Calculations on interstitial Co in TaC [Fm-3m] with optB86b-vdW on r²SCAN geometries (remark: not checked against measurements) yield a solution energy (against bulk Co) of 4.51 eV. Calculations on molybdenum at an interstitial site in Ti2AlC [P63/mmc] with r2SCAN meta-GGA (remark: not checked against measurements) yield a solution energy (against bulk Mo) of 2.23 eV.